Simulation summary

Al₃Bi₄I₁₃ (space group Pm) / r2SCAN+D4 / formation energy per atom -0.5 eV atom⁻¹
CoNaRb₂Cl₆ (space group Immm) / r2SCAN+U / volume per atom 26 Å^3/atom
In₂MgS₂ (space group P-3m1) / r2SCAN+rVV10 / volume per atom 22 Å^3/atom
SrReO4Cl (space group Pmn21) / DFT-r2SCAN / ρ 5.30 g/cm³ / cohesive energy per atom 5.48 eV atom⁻¹